DFT results

Mg2Hg2ZnTe5 (space group #119), -1% biaxial strain in the (001) plane by vdW-DF-C09 → CBM effective mass 0.07 m_e